| Compound | System | Method | Remark | Average static electronic dipole polarizability [Å^3] |
|---|---|---|---|---|
| gaseous MoI | name: molybdenum monoiodide | ωB97M-V without VV10//ωB97X-D3(BJ) | not checked against measurements | 13.1 |